Simulation summary

monoclinic ZrO2 (space group P21/c), C on O's site, on the O site with 3 Zr neighbours at a mean 2.09 Å, net spin 0 μB at charge +4 and 1 μB at charge +3 by HSE06 + one-dimensional multiphonon theory (remark: it has rearranged away from the named sites; from an extrapolated curve; other routes probably dominate; such values missed their lab check badly, and real capture can be far faster) → direct multiphonon electron capture cross-section at 300 K, charge state +4 5.8e-18 cm², direct multiphonon electron capture cross-section at 150 K, charge state +4 2.4e-18 cm², direct multiphonon electron capture cross-section at 450 K, charge state +4 2.2e-17 cm², direct multiphonon electron capture coefficient at 300 K for the defect in charge state +4 3.8e-11 cm³/s, thermal activation energy of σ_n near 300 K, electron capture at q = +4 0.07 eV
monoclinic HfO2 (space group P21/c), Sr on Hf's site next to a vacancy of O, on the O site with 3 Hf neighbours at a mean 2.08 Å, net spin 0 μB at charge 0 and 1 μB at charge -1 by r²SCAN + one-dimensional multiphonon theory with HSE06 coupling (remark: such values missed their lab check badly, and real capture can be far faster) → direct multiphonon electron capture cross-section at 300 K, charge state 0 8.2e-15 cm²
GaN, Zn-Li pair (Zn_{Ga}–Li_{Ga}), overall spin moment 1 μB when the defect charge is -2, 0 μB when it is -3 by DD-r²SCAN + one-dimensional multiphonon theory with HSE06 coupling (remark: the pair isn't bound at some charges; other routes probably dominate; depends on where the coupling is taken; such values missed their lab check badly, and real capture can be far faster) → direct multiphonon electron capture cross-section at 300 K, charge state -2 5.3e-21 cm²
AlN, N interstitial, overall spin moment 1 μB when the defect charge is -2, 0 μB when it is -3 by DD-r²SCAN + one-dimensional multiphonon theory with HSE06 coupling (remark: one charge is never the lowest (negative U); such values missed their lab check badly, and real capture can be far faster) → direct multiphonon electron capture cross-section at 300 K, charge state -2 3.2e-20 cm²
4H-SiC, H-Al pair (H_{i}–Al_{Si}), at the k site of Si, total magnetic moment 1 μ_B for q = -1 and 0 μ_B for q = -2 by HSE06 + one-dimensional multiphonon theory (remark: one charge is never the lowest (negative U); the pair isn't bound at some charges; such values missed their lab check badly, and real capture can be far faster) → direct multiphonon electron capture cross-section at 300 K, charge state -1 6.9e-18 cm², direct multiphonon electron capture cross-section at 150 K, charge state -1 1.5e-18 cm², direct multiphonon electron capture cross-section at 450 K, charge state -1 1.7e-17 cm², direct multiphonon electron capture coefficient at 300 K for the defect in charge state -1 1.4e-10 cm³/s, thermal activation energy of σ_n near 300 K, electron capture at q = -1 0.06 eV
rutile TiO2 (space group No. 136), Tc atom occupying a Ti lattice site, overall spin moment 0 μB when the defect charge is +3, 1 μB when it is +2 by HSE06 + one-dimensional multiphonon theory (remark: depends on the cell's size; the host also self-traps holes; other routes probably dominate; such values missed their lab check badly, and real capture can be far faster) → direct nonradiative multiphonon hole capture cross section at T = 300 K, initial charge state +2 7.7e-20 cm², direct nonradiative multiphonon hole capture cross section at T = 150 K, initial charge state +2 9.2e-20 cm², direct nonradiative multiphonon hole capture cross section at T = 450 K, initial charge state +2 6.6e-20 cm², C_p (300 K, direct multiphonon capture, defect charge q = +2 before capture) 5.6e-13 cm³/s, E_a of the hole-capture cross-section σ_p(T) around 300 K (initial charge state q = +2) -0.01 eV
α-Al2O3 (space group R-3c), interstitial Cu, net spin 1 μB at charge 0 and 0 μB at charge -1, in a metastable form at charge 0 by HSE06 + one-dimensional multiphonon theory (remark: one charge is never the lowest (negative U); one vibration describes it poorly; near or past the s-wave limit, so it only shows fast capture; such values missed their lab check badly, and real capture can be far faster) → direct multiphonon electron capture cross-section at 300 K, charge state 0 1.8e-13 cm², direct multiphonon electron capture cross-section at 150 K, charge state 0 2.4e-13 cm², direct multiphonon electron capture cross-section at 450 K, charge state 0 1.5e-13 cm², direct multiphonon electron capture coefficient at 300 K for the defect in charge state 0 3.3e-06 cm³/s, thermal activation energy of σ_n near 300 K, electron capture at q = 0 -0.01 eV
Si, F-As pair (F_{i}–As_{Si}), overall spin moment 0 μB when the defect charge is +2, 1 μB when it is +1 by HSE06 + one-dimensional multiphonon theory (remark: one charge is never the lowest (negative U); the pair isn't bound at some charges; such values missed their lab check badly, and real capture can be far faster) → direct nonradiative multiphonon hole capture cross section at T = 300 K, initial charge state +1 7.6e-19 cm², direct nonradiative multiphonon hole capture cross section at T = 150 K, initial charge state +1 2.5e-20 cm², direct nonradiative multiphonon hole capture cross section at T = 450 K, initial charge state +1 3.5e-18 cm², C_p (300 K, direct multiphonon capture, defect charge q = +1 before capture) 1.2e-11 cm³/s, E_a of the hole-capture cross-section σ_p(T) around 300 K (initial charge state q = +1) 0.11 eV
beta-Si3N4, O-O pair (O_{i}–O_{N}), 3-fold Si-coordinated N site, mean distance 1.73 Å, total magnetic moment 1 μB for q = 0 and 0 μB for q = -1 by r²SCAN + one-dimensional multiphonon theory with HSE06 coupling (remark: from an extrapolated curve; near or past the s-wave limit, so it only shows fast capture; such values missed their lab check badly, and real capture can be far faster) → direct nonradiative multiphonon hole capture cross section at T = 300 K, initial charge state -1 4.1e-14 cm²